LaMg2MnGaP4 in P3m1 was studied in r2SCAN+rVV10, where its volume equals 21 Å³/atom.
Within r2SCAN+U, NaCu3MnTeO6 in C2 is found to have a magnetic moment of 0.0 μB/atom.